Formula, Symmetry, System, Method, Remark, Result
gaseous BCl2(NSi2H6), -, name: dichloro(disilylamino)borane, G0W0@ωB97X-D3(BJ)//ωB97X-D3(BJ), -, "ionisation energy of occupied level 13, counted from the highest, degenerate levels grouped 18.7 eV; ionisation energy of occupied level 14, counted from the highest, degenerate levels grouped 19.0 eV"
ZrB2, P6/mmm, "Hf on Zr's site, rich limits set by the pure elements or spontaneous vacancies, ignoring other compounds", PBEsol on r2SCAN geometries, not checked against measurements; may not be converged with the cell's size, "solution energy of Hf under Zr-rich conditions, relative to bulk Hf 0.01 eV; solution energy of Hf under B-rich conditions, relative to bulk Hf -3.23 eV"
α-cristobalite SiO2(101) surface with 4.9 single silanol groups/nm², -, "reaction O-Si(NCO)3* + H2O → O-Si(NCO)2(OH)* + HNCO (co-reactant's ligand exchange; following O-H* + Si(NCO)4 → O-Si(NCO)3* + HNCO; the grafted Si is bonded to one O of the surface), computational cell spanning 1.63 nm^2", transition-state theory on r2SCAN+rVV10, this method missed its lab check on barriers, log10 of the first-order rate constant in s⁻¹ for barrier crossing from the adsorbed state at 300 °C 3.8; log10 of the first-order rate constant in s⁻¹ for barrier crossing from the adsorbed state at 400 °C 4.8
zinc-blende InP, F-43m, "(Sn_In–C_P) defect complex, charge 0, C3v symmetry, atom: the defect's C, with 1 Sn and 3 In as neighbours", r2SCAN meta-GGA, -, "largest principal self-force constant with all other atoms frozen 12.0 eV/Å²; on-site IFC (intermediate axis, other atoms fixed) 10.6 eV/Å²; on-site IFC (softest axis, other atoms fixed) 10.6 eV/Å²"
"amorphous mixed oxide of indium, gallium and zinc in the atomic proportions 5:1:6", -, "O atom (bonded to 1 Ga and 2 Zn; 3.64 Å from the defect) at an O vacancy holding two H (charge 0; as one H on metal and a hydroxyl; the missing O was bonded to 2 In and 1 Ga; nearest metals Ga at 1.9 Å, In at 2.3 Å, In at 2.5 Å, Zn at 3.2 Å and Zn at 3.8 Å)", HSE06 on r2SCAN geometries, such values missed their lab check; a learned potential made the glass; it may ionize in a larger cell, ¹⁷O quadrupolar coupling constant C_Q 2.82 MHz
Hf1 O4 Zr1, Pc, "(Sc_Hf–N_O) defect complex, spin-1/2 center of approximate C1 symmetry in the +1 charge state, on the O site bonded to 2 Hf and 1 Zr (mean bond length 2.11 Å), polar o-phase, Hf and Zr ordered on alternate (001) planes", PBEsol on HSE06 geometries, -, net spin magnetization summed over all Hf sites 0.01 electrons; net spin magnetization summed over all N sites 0.70 electrons; net spin magnetization summed over all O sites 0.27 electrons; net spin magnetization summed over all Sc sites 0.00 electrons; net spin magnetization summed over all Zr sites 0.01 electrons
zinc-blende AlAs, F-43m, "Fe on Al's site, in its lowest form at each charge", DD-r2SCAN, not checked against measurements, "V_rel (q = -1, E_F = VBM) 1.9 Å3; trace of the relaxation volume tensor for q = -1, E_F at the CBM 4.9 Å3; rate of change of the formation energy with equibiaxial tensile strain in (001), charge -1, Fermi level at the top of the valence band -10 meV/%; slope of defect formation energy vs. tensile strain, uniaxial stress along [110], charge -1, Fermi level at the valence band edge -5 meV/%"
wurtzite AlN, P6_3mc, "(Ti_Al–Sc_Al) defect complex, charge -1, spin 1, about Cs symmetry, nucleus: Ti with 4 N at 2.03 to 2.22 Å, part of the defect and with the most spin", PBEsol on HSE06 geometries, "transition-metal guests' couplings missed their lab check; much of the isotropic part may be the PAW potential's error; the orbital term is left out, and may be large", ⁴⁷Ti isotropic hyperfine coupling constant 16.1 MHz
NH2* + O* → NH* + OH* on Al-terminated NiAl(100), -, -, rev-vdW-DF2, -, "d_TS(N-H), breaking bond 1.42 angstrom; H-O bond length in the transition state (forming bond) 1.16 angstrom; ν_imag of the transition state (magnitude, slab frozen) 1115 cm^-1; net atomic Bader charges summed over the adsorbate in the transition state -2.47 e; ZPVE correction to the forward barrier height -0.14 eV"
Cu substituting for Al at the coincidence interface of Al-terminated θ-CuAl2(001) with Ta-terminated WC-type TaN(0001), -, "one antisite atom per 1.08 nm², matched at 3:15 surface cells, rotated by 15°, TaN strained by 0.1% and -3.7%", r2SCAN meta-GGA, "this method missed its lab check; an idealized interface, with no sites tried inside the TaN; the host has moments that may be an artifact; the conductor would break within itself first; the fracture surfaces are metastable", "Rice–Wang ΔW_sep per antisite atom, antisite on the CuAl2 fracture surface (negative = embrittling) -0.58 eV; ΔW_sep per area (antisite on the CuAl2 fracture surface) -0.09 J/m²"
Sn on W's site in amorphous Ru46W28N26, -, mean over sites, RPBE on r2SCAN geometries, not checked against measurements; a learned potential made the glass; only 2 sites gave a value; sites were chosen for an easy hop of the host's atom, migration energy for exchange with a neighbouring W vacancy 1.72 eV
"amorphous mixed oxide of indium, gallium and zinc in the atomic proportions 1:4:1", -, "O atom (of a hydroxyl; neighbours Ga at 1.91 Å (which has 4 O), Zn at 2.19 Å (4 O), In at 2.37 Å (6 O); H at 0.989 Å; 0.99 Å from the defect) at interstitial H (charge +1; as a hydroxyl; nearest metals Ga at 2.3 Å, Zn at 2.3 Å, Ga at 2.4 Å, Ga at 2.5 Å and In at 2.8 Å)", r2SCAN meta-GGA, "not checked against measurements; a learned potential made the glass; without the cell's charged background, about 0.2 eV higher per unit of positive charge; with the core hole its sign may differ", "O 1s binding energy shift in the initial-state approximation, relative to the O mean in the pristine film 0.91 eV; initial-state chemical shift of the O 1s XPS binding energy from the same atom's defect-free value 1.61 eV"